r2SCAN predicts that SrCa2 (I4/mmm) has a shortest Ca–Ca distance of 3.92 Å and a shortest Sr–Sr distance of 4.07 Å.
r2SCAN predicts that MnScCr2Se6 (R3) has a shortest Cr–Se bond length of 2.53 Å, a shortest Mn–Se bond length of 2.56 Å and a shortest Sc–Se bond length of 2.66 Å.
r²SCAN+rVV10 gives Sn2GeTe3 (Pm) a shortest Ge–Te bond length of 2.81 Å and a shortest Sn–Te bond length of 3.03 Å.
r²SCAN+U gives LiMnTiO4 (C2/c) a shortest Mn–O bond length of 1.91 Å, a shortest Ti–O bond length of 1.93 Å and a shortest Li–O bond length of 1.96 Å.
r2SCAN predicts that PdAu2Zn6 (Immm) has a shortest Pd–Zn bond length of 2.60 Å and a shortest Au–Zn bond length of 2.61 Å.
r2SCAN gives ScHfC (Pmmn) a shortest Hf–C bond length of 2.26 Å and a shortest Sc–C bond length of 2.28 Å.
r²SCAN+rVV10 gives AlNbBr8 (Cmcm) a shortest Al–Br bond length of 2.26 Å and a shortest Nb–Br bond length of 2.39 Å.
r²SCAN+rVV10 gives FrRbTl2Cl8 (I-4) a shortest Tl–Cl bond length of 2.45 Å, a shortest Rb–Cl bond length of 3.35 Å and a shortest Fr–Cl bond length of 3.48 Å.